formula  space group  case  method  remark  result
Zr2Ti6Si7Ge  Cm  neutral vacant Si site (site 2 of 5), 32-atom cell  PBEsol  -  average DOS within approximately ±0.4 eV of the Fermi level 0.535 states/eV per atom
PtPd3Te8  P-3m1  S substitutional on Te (site 4 of 4), 12.5% S  PBEsol  -  average DOS within approximately ±0.4 eV of the Fermi level 0.454 states/eV per atom
TaNbMoP3  Amm2  neutral Ta-on-Mo antisite, 30-atom cell  r²SCAN+SOC  -  average DOS within approximately ±0.4 eV of the Fermi level 0.287 states/eV per atom
Ti4Ru2NiAl9  P4mm  Mn substitutional on Ti (site 4 of 4), 1 in 8  HSE06  doubtful: the cells may be in different spin or electronic states, so their differences needn't come from the stated change  average DOS within approximately ±0.4 eV of the Fermi level 0.383 states/eV per atom; spin polarisation near the Fermi level 5.46 %; total spin moment ms of the cell 6.846 μ_B
TiV5Sb2  P-4m2  neutral Ti-on-V antisite (site 1 of 2), 32-atom cell  rMS-RPBEl  -  average DOS within approximately ±0.4 eV of the Fermi level 1.049 states/eV per atom
La5Ir2O12  C2/m  Ru substituting for Ir, 1 in 4  r²SCAN  -  average DOS within approximately ±0.4 eV of the Fermi level 0.173 states/eV per atom; spin polarisation near the Fermi level -18.70 %; total spin moment ms of the cell 0.991 μ_B; maximum atom-resolved spin moment 1.165 μ_B
Sc2ZrGaN  P4/mmm  -  mBEEF  -  average DOS within approximately ±0.4 eV of the Fermi level 0.509 states/eV per atom
Hf3Si2  P4/mbm  Co substitutional on Si, 1 in 12  r²SCAN-L  -  average DOS within approximately ±0.4 eV of the Fermi level 0.711 states/eV per atom
W5Sn  Cmmm  -  PBEsol  -  average DOS within approximately ±0.4 eV of the Fermi level 0.699 states/eV per atom
W7Mo  R-3m  Ta substituting for Mo, 1 in 4  LDA (VWN)  -  average DOS within approximately ±0.4 eV of the Fermi level 0.539 states/eV per atom
D03 Fe3Ga  -  Ru substitutional on Fe (next to 8 Fe), 1 in 24  r²SCAN  -  average DOS within approximately ±0.4 eV of the Fermi level 0.749 states/eV per atom; spin polarisation near the Fermi level -55.70 %; total spin moment ms of the cell 60.81 μ_B; maximum atom-resolved spin moment 2.764 μ_B
Mg2Pd3Sb  P-3m1  -  PBEsol  -  average DOS within approximately ±0.4 eV of the Fermi level 0.369 states/eV per atom